DFT results

| Compound | System | Method | Remark | Total Bader charge summed over the adsorbate atoms, net of nuclear charge [e] | ΔΦ [eV] |
|---|---|---|---|---|---|
| EtSH adsorbed on bare cubic TaN(100), distorted | coverage 0.65 × 10¹⁴ cm⁻², molecular state | r2SCAN+rVV10 | the thin slab distorts; the surface is metastable, as it has a lower form | 0.01 | -0.45 |